Computed values

When monoclinic Na2NiRhO6 (C2/c) is calculated with r²SCAN+U, the D_calc is 3.78 g/cm3 and the energy above the lowest-energy combination of other phases is 106 meV per atom.

We ran r²SCAN on hexagonal ZnGeS2 (P6_3mc) and found that its D_calc is 4.06 g/cm3, its energy above the lowest-energy combination of other phases is 115 meV per atom and its cohesive energy of the solid is 3.34 eV atom⁻¹.

When 2H-molybdenum disulfide (P6_3/mmc) is calculated with r²SCAN+D4, the D_calc is 4.88 g/cm3 and the energy above the lowest-energy combination of other phases is -256 meV per atom. In the lab, MoS2 (P63/mmc) shows a density of 5060 kg/m³ (hexagonal, 298 K).

We ran r²SCAN on rhombohedral Na3Mn3Ge2Te8 (R-3m) and found that its D_calc is 4.98 g/cm3, its energy above the lowest-energy combination of other phases is 25 meV per atom, its cohesive energy of the solid is 3.00 eV atom⁻¹ and its density of states at the Fermi energy is 0.10 per eV per atom.

We ran r²SCAN on MgPt3 (Pm-3m) and found that its D_calc is 16.70 g/cm3, its energy above the lowest-energy combination of other phases is -45 meV per atom, its cohesive energy of the solid is 5.31 eV atom⁻¹ and its density of states at the Fermi energy is 0.94 per eV per atom.

When orthorhombic MoFeB (Pnma) is calculated with r²SCAN, the D_calc is 8.57 g/cm3, the energy above the lowest-energy combination of other phases is 44 meV per atom, the cohesive energy of the solid is 5.83 eV atom⁻¹ and the density of states at the Fermi energy is 0.50 per eV per atom.

When orthorhombic CoWCl5 (C222_1) is calculated with r²SCAN+U+rVV10, the D_calc is 4.14 g/cm3 and the energy above the lowest-energy combination of other phases is 106 meV per atom.

When tetragonal Li2BaSnS4 (I-42m) is calculated with r²SCAN, the D_calc is 3.45 g/cm3 and the cohesive energy of the solid is 3.99 eV atom⁻¹. Measurements on it find a density of 3.52 g/cm³ (tetragonal, calculated from X-ray cell).

When BaZrS3 (Cmc21) is calculated with r²SCAN+rVV10, the D_calc is 4.26 g/cm3 and the cohesive energy of the solid is 5.57 eV atom⁻¹.

We ran r²SCAN on trigonal NaCaLuF6 (P3) and found that its D_calc is 5.50 g/cm3, its energy above the lowest-energy combination of other phases is -6 meV per atom and its cohesive energy of the solid is 5.47 eV atom⁻¹.

We ran r²SCAN+rVV10 on trigonal SrTh2I6 (P-3m1) and found that its D_calc is 6.22 g/cm3, its energy above the lowest-energy combination of other phases is 64 meV per atom and its cohesive energy of the solid is 3.96 eV atom⁻¹.

When monoclinic AgLa2MnO6 (P2_1/c) is calculated with GGA-PBE, the D_calc is 6.72 g/cm3, the energy above the lowest-energy combination of other phases is 83 meV per atom and the cohesive energy of the solid is 5.62 eV atom⁻¹.